{"formula": "trigonal ZrNb3Mn6Fe2", "sg": "P3m1, no. 156", "xc": "r2SCAN meta-GGA", "E_f [eV/atom]": -0.04}
{"formula": "Sr3IrO5", "sg": "P21", "xc": "r2SCAN meta-GGA", "E_f [eV/atom]": -2.32}
{"formula": "trigonal TiO2", "sg": "P-31m, no. 162", "experimental value": "TiO2 (phase not stated): formation enthalpy = -226 kcal/mol (298 K)", "xc": "r2SCAN+U+rVV10", "E_f [eV/atom]": -3.23}
{"formula": "monoclinic FeGa2S5", "sg": "P21, no. 4", "xc": "r2SCAN+rVV10", "E_f [eV/atom]": -0.61}